Computed values

The recoil ejection of AlBr from the surface of initially bare Al(110), then modified (added Br: 6.7 per nm²) (kick along the outward normal to the group AlBr as a whole with ligands that it shared with its neighbours, which has 7 Al-Al, 1 Al-Br and 1 Br-Al bonds to the surface and whose Al lies 2.24 Å below the highest atom, 0.90 nm² cell at 0 K) was studied in DFT (r2SCAN), where its mean length of its Al-Al bonds to the surface (before the kick) equals 2.85 Å, its length of its Al-Br bond to the surface (before the kick) equals 2.65 Å, its length of its Br-Al bond to the surface (before the kick) equals 2.41 Å, its Al-Br bond length within the group (before the kick) equals 2.65 Å, its total Bader charge of the group (before the kick) equals -0.19 e and its Bader charge of the kicked Al (before the kick) equals 0.60 e.